Calculations on NbRuRhCu in No. 47 with r2SCAN yield a J$_{s}$ of 0.10 T and a P(E$_{F}$) of -46 %.
Calculations on CuPS3 in R-3 with r²SCAN+rVV10 yield a J$_{s}$ of 0.12 T and a P(E$_{F}$) of -55 %.